Calculated properties

divanadium nitride [P3̄1m, No. 162], Ga dissolved, rich limits set by the pure elements or spontaneous vacancies, ignoring other compounds | optB86b-vdW on r²SCAN geometries (remark: the same calculation in r2SCAN missed its lab check) | equilibrium activation energy of diffusion by V vacancies, from its most stable site (V-rich): 5.24 eV | equilibrium activation energy of diffusion by V vacancies, from its most stable site (N-rich): 3.59 eV